DFT results

- gas-phase ion-pair formation e⁻ + IrCp(CO)(NCMe) → IrCp(CO)⁻ + MeCN⁺ + e⁻, NCMe: acetonitrile: r²SCAN-D4//ωB97X-D3(BJ) (remark: not checked against measurements) 0 K thermochemical threshold energy 11.75 eV